Calculated properties

crystal & space group & case & theory & DOS within ~0.2 eV of EF [states/eV per atom] \\
\hline
monoclinic Hf2TaNbC4 & P2/m, No. 10 & fixed Ti2TaNbC4 cell & r²SCAN & 0.258 \\